DFT results

Within HSE06 on r2SCAN geometries, an O atom (bonded to 1 In, 1 Ga and 1 Zn; 3.45 Å from the defect) at interstitial H (charge +1; as a hydroxyl; nearest metals In at 2.4 Å, In at 2.6 Å, Ga at 2.9 Å, Ga at 3.0 Å and Zn at 3.2 Å) in low-density a-InGaZnO4 (ρ = 5.24 g/cm³) (remark: such values missed their lab check; a learned potential made the glass) is found to have a C_Q (e²qQ/h) of ¹⁷O of 5.20 MHz.